Simulation summary

With DFT (r2SCAN), we obtain for NbB deposited on 6H-SiC(000-1) an interface energy per unit area of 2.87 J m-2. Calculations on Gd deposited on CdTe(110) with DFT (r2SCAN) yield an interface energy per unit area of -1.98 J m-2. Calculations on the rhombohedral AlF<sub>3</sub>(10-11)/hexagonal MoSe<sub>2</sub>(0001) heterojunction with r2SCAN+rVV10 with HSE06 band edges yield a valence band lineup (AlF<sub>3</sub> measured from MoSe<sub>2</sub>) of -8.43 eV and a conduction band lineup (AlF<sub>3</sub> measured from MoSe<sub>2</sub>) of 0.91 eV. With DFT (r2SCAN), we obtain for NiB deposited on InP(001) an interface energy per unit area of 0.77 J m-2. Calculations on monolayer MoSi2N4 on Fe(110) with r2SCAN+rVV10 yield a W<sub>ad</sub> (unrelaxed) of 0.447 J m-2, an interlayer distance of 3.156 Å, a contact work function of 4.808 eV and a vacuum-level shift ΔE<sub>vac</sub> upon sheet adsorption of -0.984 eV. With DFT (r2SCAN), we obtain for ScSi on ZnTe(110) an interface energy per unit area of 0.14 J m-2. Calculations on a-Ta<sub>0.8</sub>Nd<sub>0.2</sub>O<sub>2.3</sub>/GaN with r2SCAN with hybrid band edges (remark: a learned potential made the glass; 4f levels left out) yield a hole injection barrier of 0.956 eV. Calculations on the tetragonal MnO<sub>2</sub>(101)/orthorhombic BaI<sub>2</sub>(001) heterojunction with r2SCAN+rVV10 with HSE06 band edges yield a valence band lineup (MnO<sub>2</sub> measured from BaI<sub>2</sub>) of -1.19 eV and a conduction band lineup (MnO<sub>2</sub> measured from BaI<sub>2</sub>) of -3.31 eV. Calculations on cubic YbIn(110) on monoclinic ZrSe<sub>3</sub>(001) with r2SCAN+rVV10 yield a shortest interatomic distance across the interface of 3.02 Å and an interface dipole of -1.04 eV. Calculations on a-Al<sub>2</sub>O<sub>3</sub> with a MoSr metal gate with r2SCAN with HSE06 band edges (remark: a learned potential made the glass; doubtful) yield a barrier height Φ<sub>Bp</sub> of 5.063 eV. With hybrid DFT (HSE06), we obtain for the cubic InP(110)/cubic Ge(110) heterojunction, fit 3 (remark: this method missed its lab check) a valence band lineup (InP measured from Ge) of -0.92 eV and a conduction band lineup (InP measured from Ge) of -0.24 eV. Measurements on the interface of Ge with InP find a valence band offset of 0.64 eV (in size, (110) face, amorphous Ge overlayer, photoemission) and a conduction band offset of 0.04 eV (in size, (110) face, amorphous Ge overlayer, photoemission). With r2SCAN+rVV10 with HSE06 band edges, we obtain for the tetragonal ThOS(001)/cubic La<sub>2</sub>Sn<sub>2</sub>O<sub>7</sub>(100) heterojunction a valence band lineup (ThOS measured from La<sub>2</sub>Sn<sub>2</sub>O<sub>7</sub>) of 3.23 eV and a conduction band lineup (ThOS measured from La<sub>2</sub>Sn<sub>2</sub>O<sub>7</sub>) of 0.64 eV.